Simulation summary

At the RPBE//rev-vdW-DF2 level, C2H2 on CsCl-type RuSi(110) terminated by both Ru and Si (remark: the same calculation in rev-vdW-DF2 missed its lab check) shows an adsorption energy E_ads (negative = bound) of -1.11 eV and an E_form using CH4 gas and H2 gas as references of 3.42 eV. At the rev-vdW-DF2//r2SCAN+rVV10 level, the reaction EtI → I* + C2H5* (EtI = iodoethane) on bare Mo(110) surface (1.12 nm² surface unit cell) (remark: not checked against measurements) shows a ΔE, separated reactants → adsorbed products of -3.37 eV. At the r2SCAN + Landauer transport level, Ni at the (11-22)[1-100] symmetric tilt grain boundary in hcp Ru (substituting for Ru, 1.06 solute atoms per nm²) (remark: this method missed its lab check on pure metals' clean boundaries; may not be converged) shows a change in specific resistance relative to the clean grain boundary of 0.034 fΩ m², a specific resistance of 0.426 fΩ m², a mean electron reflection probability of 41.7 % and a G/A (Landauer) of 0.9795 ×10¹⁵ S/m². At the r2SCAN+rVV10 level, the band of the O-H stretch of weakly hydrogen-bonded OH bonded to Si (the higher in wavenumber of 2 such; 4 modes per cell) at the reacting site after the step O-H* + MoOCl4 → O-MoOCl3* + HCl on (101) surface of α-cristobalite SiO2 with 4.9 Q³ silanols/nm² (1.6 nm² supercell) (remark: the product may have lower forms) shows an average bond length for the stretching mode of 0.964 Å, an interatomic force constant along the bond axis, from the Cartesian Hessian of 48.6 eV/Å² and a hydrogen-bond length from H to Cl or O of 2.53 Å.